{"formula": "SrMgAg2Zn2", "sg": "P-3m1", "case": "(11-20) surface plane, 6.8 Å film", "xc": "DFT (r2SCAN)", "E_vac − E_F [eV]": 3.47}
{"formula": "RuTlTeO6", "sg": "P312", "xc": "DFT (r2SCAN)", "D(E) averaged from about 0.4 eV below to about 0.4 eV above E_F [states/eV per atom]": 0.288, "spin polarization around the Fermi energy [%]": -40.73, "largest atomic spin magnetic moment [μB]": 1.256}
{"formula": "titanite-type CaGe2O5", "sg": "C2/c", "case": "Bi substituting for Ge (4-fold site), 1 in 8", "xc": "WC", "remark": "doubtful: the moment doesn't fit the electron count, so bands are partly filled on this k-mesh", "calculated largest energy gap near the Fermi level [eV]": 0.875, "calculated E_gap (HOMO-LUMO) [eV]": 0.000}
{"formula": "ordered Cd0.2Hg0.8S", "sg": "Cm", "xc": "HSEsol", "calculated E_g (direct) [eV]": 0.565}